First-principles data

slab of Si(100)-(2×1) with each dimer atom capped by one Cl and 5.1 caps per nm² subsequently exchanged for F, recoil ejection of SiF from the surface, kick along the outward normal to the group SiF as a whole, which has 3 Si-Si bonds to the surface and whose Si lies 1.93 Å below the highest atom, 1.18 nm² cell at 0 K, one trajectory after a recoil of 8.482 eV; r2SCAN molecular dynamics; E_k of SiF normal to the surface (t = 103.2 fs): 1.10 eV; E_k of SiF normal to the surface (t = 126.07 fs): 0.86 eV; E_k of SiF normal to the surface (t = 155.49 fs): 0.71 eV